DFT results

Sr₂H₃B₅O₁₁ [C2], N_{O} center (site 6 of 6), on 1 of 22 sublattice sites
functional: M05
computed HOMO-LUMO gap: 3.920 eV
cell spin magnetic moment: 1 Bohr magnetons
largest local spin magnetic moment μ_spin: 0.637 Bohr magnetons

InGa₂Al₃As₆ [Pmm2], neutral In_{As} center (next to 4 Al), supercell size: 24 atoms
functional: WC
computed HOMO-LUMO gap: 0.000 eV

LiBa₂CuP₂ [P-6m2], Cd_{Li} center, on 1 of 4 sublattice sites
functional: PBEsol
computed HOMO-LUMO gap: 0.000 eV

As₁₄Au₂Te₁₉ [P1], pair arrangement: intermediate
functional: MS1
computed HOMO-LUMO gap: 0.000 eV

MgAuF₅ [P-1]
functional: HSE06
computed HOMO-LUMO gap: 4.380 eV

cubic indium nitride, W_{In} center, on 1 of 27 sublattice sites
functional: TM
computed HOMO-LUMO gap: 0.000 eV

PdSe₂ (palladium diselenide) [Pa-3], Nb_{Pd} center, on 1 of 8 sublattice sites
functional: HSE06
computed HOMO-LUMO gap: 0.000 eV

Ga₃AlB₄N₈ [P3m1], Si_{B} center (site 2 of 4), 25% Si doping
functional: PBEsol
computed HOMO-LUMO gap: 0.000 eV

Ca₂LaFeO₆ [R-3], Co_{Fe} center, on 1 of 4 sublattice sites
functional: HSE06
remark: not the ground state
computed HOMO-LUMO gap: 1.966 eV
cell spin magnetic moment: 11 Bohr magnetons
largest local spin magnetic moment μ_spin: 2.865 Bohr magnetons

Zn₂Sn₂AsSb₃ [C2], Se_{Sb} center (site 1 of 2), on 1 of 12 sublattice sites
functional: SOGGA
computed HOMO-LUMO gap: 0.000 eV

Ag₃PSe₄ [Pmn2₁], Fe_{Ag} center (site 2 of 2), on 1 of 12 sublattice sites
functional: r2SCAN+rVV10
computed HOMO-LUMO gap: 0.310 eV

H₄Mn₂P₂SO₉ [P1], far configuration
functional: HSE06
remark: not the ground state
computed HOMO-LUMO gap: 2.169 eV
cell spin magnetic moment: 16 Bohr magnetons
largest local spin magnetic moment μ_spin: 3.563 Bohr magnetons